DFT results

| Formula | System | Method | Donor ionization energy ΔE_D from the conduction band edge [eV] | Defect acceptor level above the valence band edge [eV] | Deepest defect level measured from the nearest band edge [eV] |
|---|---|---|---|---|---|
| spinel magnesium orthogermanate | Fe interstitial defect (Fe_i) | r²SCAN, against HSE06's band edges | 1.45 | 5.14 | 2.37 |